{"formula": "HfO₂", "sg": "Pca2₁", "case": "indium replacing hafnium, charge -2, spin 1/2, about C1 symmetry, nucleus: Hf with 7 O at 2.03 to 2.29 Å, 3.67 Å from the atom with the most spin", "xc": "HSE06", "remark": "this charge is never the stable one; the electron may be partly the host's own", "Voronoi atomic spin population ρ [electrons]": 0.014, "Nd↑ − Nd↓ in the atom's PAW sphere [electrons]": 0.014}
{"formula": "rocksalt-structured ZnO with 4.17% of its cation sites taken by Na and 4.17% by Al", "case": "stress-free, Zn₄₄Na₂Al₂O₄₈ SQS supercell, one configuration", "xc": "LDA", "remark": "the same calculation in r2SCAN+rVV10 missed its lab check", "ΔE vs. wurtzite (B4) [meV per formula unit]": 173.5}